Computed values

| compound | method | stretched C-H bond length in the TS geometry (bond breaking) [angstrom] | absolute value of the transition-state imaginary frequency, frozen slab [1/cm] | net Bader charge on the adsorbate in the activated complex [e] | zero-point energy correction to the forward activation energy [eV] |
|---|---|---|---|---|---|
| reaction Ti(CH3CH(CH3)O)4* → Ti(CH3CH(CH3)O)3(CH3C(CH3)O)* + H* on Si-terminated C49-TiSi2(021) (axes a < c < b) | rev-vdW-DF2 | 1.78 | 513 | -1.10 | -0.20 |